film of Cu (100) on Na2HgO2 (001) by r2SCAN+rVV10 with HSE06 band edges (remark: this method failed a lab check: a barrier's change between two metals on one substrate) → electron barrier 1.13 eV, hole barrier 1.66 eV
ZrSe2 (0001) covered by NbO2 (101) by r2SCAN+rVV10 with HSE06 band edges → valence offset (film less substrate) -0.592 eV, conduction offset (film less substrate) 0.0797 eV
Si (110) contacted by Ir2Si by r2SCAN → interface energy -0.158 J/m²
MoSe2 (0001) covered by NiCl2 (0001) by r2SCAN+rVV10 with HSE06 band edges → valence offset (film less substrate) -2.72 eV, conduction offset (film less substrate) 0.113 eV
FeHf in contact with amorphous ZrO2 by r2SCAN with HSE06 band edges (remark: a learned potential made the glass; doubtful) → hole barrier 4.15 eV
cubic TaN (100) grown on LaZn5 (11-21) by r2SCAN+rVV10 → work of separation 1.91 J/m², shortest distance across 2.21 Å, contact potential -0.753 eV
Na2PtO2 (001) grown on monoclinic Ga2O3 (100) by r2SCAN+rVV10 → work of separation 1.10 J/m², shortest distance across 1.99 Å, interface dipole -1.90 eV
I4mm Pb2ZrTiO6(110) [perovskite (100)] on P4/nmm BaZrN2(001) by r2SCAN+rVV10 with HSE06 band edges → valence offset (film less substrate) -0.774 eV
HfSiS contact to monolayer BiOCl by r2SCAN+rVV10 with HSE06 band edges (remark: this method failed a lab check: a barrier's change between two contacts, against spectra) → hole barrier 3.44 eV
CaS (100) grown on LaSF (101), lattice match 3 by r2SCAN+rVV10 → work of separation 0.943 J/m², shortest distance across 2.34 Å, interface dipole -0.830 eV
Zr3Sb [I-4] by revTPSS → calculated band gap 0.00 eV
NbB (010) grown on NdTe (100) by r2SCAN+rVV10 → work of separation 2.62 J/m², shortest distance across 2.93 Å, contact potential 1.16 eV